{"formula": "MoAlB MAB phase", "xc": "DFT-r2SCAN", "net magnetic moment μ [Bohr magnetons per atom]": 0.00}
{"formula": "AgScS2", "sg": "I41/amd", "xc": "DFT-r2SCAN", "D_calc [g/cm^3]": 4.57, "energy relative to the most stable decomposition products [meV/atom]": 50, "cohesive energy (E_coh) [eV per atom]": 4.58}